crystal	symmetry	theory	mass per unit volume [g/cm^3]	cohesive energy (E_coh) [eV/atom]
SiBCP	R3m	r2SCAN	3.02	5.74